DFT results

We ran DFT (r2SCAN) on Ba3B2N4 (#52) (remark: without LO-TO splitting) and found that its ω_max(Γ) is 941 1/cm. We ran r2SCAN+rVV10 on RbCu6P2 (#123) and found that its theoretical density is 5.86 g/cm^3, its formation energy with respect to competing phases is 17 meV atom⁻¹, its cohesive energy Ec is 3.80 eV/atom and its DOS at the Fermi level is 0.33 per eV per atom. We ran DFT (r2SCAN) on K2SnCl2F4 (#139) and found that its theoretical energy gap is 5.20 eV. We ran DFT (r2SCAN) on RuPdAl2 (Fm-3m) and found that its imaginary part of the interband dielectric function averaged over 800–2500 nm is 25.7, its spectrally averaged (700–1350 nm) volume-normalised absorption of a small nanosphere in water is 6.9 μm² per μm³ and its spectrally averaged (400–700 nm) volume-normalised absorption of a small nanosphere in water is 19.9 μm² per μm³.